First-principles data

Compound & Symmetry & Case & Functional & Result \\
\hline
RbK2Bi intermetallic & P6_3/mmc & temperature: 600 & self-consistent phonons (a learned potential corrected by r²SCAN+rVV10, on DFT's structure as the potential relaxed it when warm) & minimum static SCPH frequency in the supercell at 600 K with a machine-learned potential corrected to r2SCAN -16 1/cm; static frequency of the softest cell-doubling mode at 600 K (SCPH, r2SCAN-corrected potential) 5 1/cm; static ω(Γ) of the lowest optical branch at T = 600 K (SCPH, ML potential corrected to r2SCAN) 24 1/cm; degree of anharmonicity at 600 K (SCPH, machine-learned potential corrected to r2SCAN+rVV10) 0.52; anharmonicity measure σ^A at 600 K without zero-point motion (SCPH, r2SCAN-corrected potential) 0.53 \\
TlCuSb$_{2}$Te$_{4}$ & R3m & temperature: 600 & self-consistent phonons (a learned potential corrected by r²SCAN, on DFT's structure as the potential relaxed it when warm) & minimum static SCPH frequency in the supercell at 600 K with a machine-learned potential corrected to r2SCAN 6 1/cm; static frequency of the softest cell-doubling mode at 600 K (SCPH, r2SCAN-corrected potential) 6 1/cm; static ω(Γ) of the lowest optical branch at T = 600 K (SCPH, ML potential corrected to r2SCAN) 9 1/cm; static frequency of the softest zone-centre optic mode, when that mode is polar, from SCPH at 600 K using an r²SCAN-corrected interatomic potential 9 1/cm; SCPH anharmonicity parameter σ at T = 600 K with an interatomic potential corrected to the r2SCAN level 0.51; SCPH atomic volume at 600 K using an r2SCAN-corrected potential 32.49 Å^3/atom \\